DFT results

formula  symmetry  system  theory  remark  result
Ti3W3Al2C4  P3m1, no. 156  -  PBEsol  -  enthalpy of formation -0.46 eV per atom
Zr4Ru7Ge6  Im-3m, no. 229  V_Zr⁰ center, 34-atom cell, from the pure elements  HSE06  doubtful: it includes the strain energy of another functional's geometry  energy of formation 5.44 eV
Nb5Ge3  P63/mcm  -  AM05  -  electronic density of states near the Fermi level (within about 0.4 eV) 0.747 states/eV per atom
YRhZn  P-62m, no. 189  (10-10) slab, 12.2 Å film  HSE06  -  WF 3.04 eV
IrNi3Ge2  Pmc21  Ga substituting for Ge (next to 4 Ir and 5 Ni), 1 in 8  r2SCAN  -  electronic density of states near the Fermi level (within about 0.4 eV) 0.458 states/eV per atom
MgPb7Se4S4  Cm  -  r2SCAN  -  electron effective mass m* 0.21 mₑ
aluminum selenide  -  (110)-oriented film, about 7 Å thick  HSEsol  -  CBM depth below vacuum 3.75 eV
ZrCuSi  Pnma, no. 62  -  r2SCAN  -  enthalpy of formation -0.71 eV per atom
CuAlSnSe4  Imma, no. 74  Hg_Cu center, 1 in 4  r2SCAN  -  a 7.630 Å; cell length b 7.738 Å; cell parameter along the c axis 10.96 Å; average distance from the dopant site to its 4 nearest neighbors 2.619 Å; ΔV/V (per-atom volumes) 3.483 %
InGa2AlAs4  I-4  -  r2SCAN  -  a 5.783 Å; cell parameter along the c axis 11.53 Å; calculated density 5.005 g/cm^3; mean distance to the closest neighbouring atom 2.478 Å; average bond length from Ga to its 4 closest atoms 2.462 Å
MgIrRhAl  F-43m  -  vdW-DF2  -  bulk modulus B 148 GPa
KHgC2N2I  Cmcm  neutral I-on-Hg antisite, 28-atom cell, from the pure elements  PBEsol  -  energy of formation 1.94 eV
ScNbB3  Cmcm, no. 63  (001) slab, 6.2 Å film  r2SCAN  -  electronic density of states near the Fermi level (within about 0.2 eV) 0.473 states/eV per atom
Ca4MgGa3  P4/mmm, no. 123  V_Ga⁰ center (site 3 of 3), 32-atom cell, from the pure elements  TM  doubtful: it includes the strain energy of another functional's geometry  energy of formation 1.09 eV
Ca2Pt3PdSi4  C222, no. 21  Si_i⁰ center, 30-atom cell  SG4  -  electronic density of states near the Fermi level (within about 0.4 eV) 0.375 states/eV per atom
Y3Pt2Ni  P21/m, no. 11  -  HSE06  -  electronic density of states near the Fermi level (within about 0.4 eV) 0.531 states/eV per atom